Computed values

Formula; Space group; System; Method; Remark; Electron effective mass [m₀]
GeSi3; No. 8; +0.5% [100] uniaxial strain; PBEsol; doubtful; 0.27